Hf2Zr3C2N3 (Immm) was studied in PET-OMAD-S (machine-learned potential), where its bulk modulus K equals 232 GPa.
A two-dimensional structure of ordered Sn0.5Ge0.5SSe (Pm) (thickness of 2 layers) was studied in LDA (remark: doubtful), where its electron affinity χ equals 5.79 eV.
Within PBE, the neutral nitrogen vacancy (site 3 of 6) in InGa2N3 (P3m1) (36-site supercell, all Δμ = 0 relative to the elemental phases) (remark: doubtful: it includes the strain energy of another functional's geometry) is found to have a ΔE_f of 0.97 eV.
Cu3Au-type ZrIr3(111) surface (13.8 Å thin film) was studied in rev-vdW-DF2 (remark: doubtful: it includes the strain energy of another functional's geometry), where its surface energy per unit area equals 2.75 J/m^2.
Within HSE06@PBE, CuPt-ordered Ga0.5Al0.5As(11-20) surface (R3m) (6.0 Å thin film) is found to have a calculated E_gap of 0.94 eV.
Within PBEsol, AgGaO2 (P3m1) (remark: doubtful) is found to have an electronic density of states near the Fermi level (within about 0.2 eV) of 0.183 states/eV per atom.
Within r2SCAN, NaGaTe2(101) surface (I4/mcm) (13.0 Å thin film) (remark: doubtful: it includes the strain energy of another functional's geometry) is found to have a surface energy per unit area of 0.37 J/m^2.
ordered ZnGeAs0.5P1.5 (C2) was studied in r2SCAN+D3(BJ) (remark: doubtful), where its electron effective mass equals 0.37 m0.
Within vdW-DF-cx, the (001) surface of PtNi2 (P2/m) (12.5 Å film) is found to have a workfunction of 5.38 eV.
Within PBEsol, the neutral silver vacancy in L12 Ag3In (32-site supercell, μ_In at the In-rich limit) is found to have a ΔE_f of 0.59 eV.
Within PBEsol, B27 TiSi is found to have an E_form of -0.85 eV per atom. Experimentally, it has a formation enthalpy of -164.6 kJ/mol (298 K).
TaW(100) surface (Cmmm) (6.4 Å thin film) was studied in r2SCAN, where its workfunction equals 4.01 eV.
A chlorine atom occupying a sulfur lattice site (site 2 of 2) in Hg6S2Se3Te (P3m1) (site fraction 1/8) was studied in LDA, where its a equals 4.302 Å, its c lattice constant equals 20.88 Å, its average distance from the dopant site to its 4 nearest neighbors equals 2.846 Å and its atomic volume change ΔΩ/Ω_0 equals 1.104 %.
A (110) film of MgRh (about 11 Å thick) was studied in PBE+SOC, where its workfunction equals 4.25 eV.
Within r2SCAN+rVV10, a two-dimensional structure of ordered W0.5Mo0.5S1.25Se0.75 (Cm) (thickness of 2 layers) is found to have a calculated lowest direct band-gap energy E_dir of 1.216 eV.
Sn substituting for Ga in GaAlN2 (Pmn21) (1 in 8) was studied in PBEsol, where its a equals 3.169 Å, its b lattice parameter equals 5.498 Å, its c lattice constant equals 5.154 Å, its average distance from the dopant site to its 4 nearest neighbors equals 2.122 Å and its atomic volume change ΔΩ/Ω_0 equals 2.882 %.
Within PBE+D3, a carbon atom occupying a nitrogen lattice site (site 1 of 4) in ordered MgGe0.5Si0.5N2 (Pc) (site fraction 1/16) is found to have a total spin moment m_s of the cell of 1 μB and a maximum site-projected spin moment of 0.624 μB.
Within PBEsol, ordered Ga0.4Al0.6P0.4As0.6(010) surface (Cm) (7.9 Å thin film) is found to have a surface energy per unit area of 0.81 J/m^2.
Within r2SCAN, CoAl6(001) surface (C2/m) (6.3 Å thin film) (remark: doubtful: it includes the strain energy of another functional's geometry) is found to have a surface energy per unit area of 0.99 J/m^2.
PtPdGe2(010) surface (Pmc21) (18.8 Å thin film) was studied in PBE, where its surface energy per unit area equals 1.52 J/m^2.
Within CHGNet 0.3.0 (machine-learned potential), fcc Pd(110) surface (12.5 Å thin film) is found to have a surface energy per unit area of 1.21 J/m^2. When Pd (fcc, Fm-3m) is measured, the mean surface energy is 2.1 J/m².
A bismuth atom occupying a selenium lattice site (next to 3 Cd and 1 Zn) in ordered Cd0.5Zn0.5Se (P3m1) (site fraction 1/16) was studied in PBEsol (remark: doubtful: the moment doesn't fit the electron count, so bands are partly filled on this k-mesh), where its total spin moment m_s of the cell equals 0.669 μB and its maximum site-projected spin moment equals 0.189 μB.
WTiC2 (R-3m) was studied in RPBE, where its electronic density of states near the Fermi level (within about 0.2 eV) equals 0.306 states/eV per atom and its average Fermi velocity equals 6.068 10⁵ m/s.
Within PET-OMAD-S (machine-learned potential), ordered In0.75Al0.25N (Pm) is found to have an E_form of -0.34 eV per atom.
Within PBEsol, ordered In0.5GaAl0.5S3 (R3) is found to have an electron effective mass of 0.11 m0.
Within PBEsol, a (001) film of TiSi2 (about 8 Å thick, with Hf for the outermost Ti) is found to have an electronic density of states near the Fermi level (within about 0.2 eV) of 0.543 states/eV per atom.
A (010)-oriented film of CaZrSi2 (around 8 Å in thickness, indices relative to the ordered structure's axes, outermost Ca exchanged for La) was studied in LDA, where its workfunction equals 3.55 eV.
Within MACE-MPA-0 (machine-learned potential), ZrTi2N3 (I4/mmm) is found to have a cell volume per atom of 10.7 A^3/atom.
NbWO4 (P-421m) was studied in PBEsol, where its cell volume per atom equals 11.3 A^3/atom.
Within PET-OMat-S (machine-learned potential), HgSnSe3 (P3m1) (remark: doubtful: it includes the strain energy of another functional's geometry) is found to have an E_form of -0.14 eV per atom.
Within r2SCAN+rVV10, a two-dimensional structure of ordered W0.5Mo0.5O3 (Pmn21) (thickness of 2 layers) is found to have an electron affinity χ of 7.56 eV.
ordered W0.5Mo0.5GeSi (Cmmm) was studied in PET-OMAD-S (machine-learned potential), where its cell volume per atom equals 14.1 A^3/atom.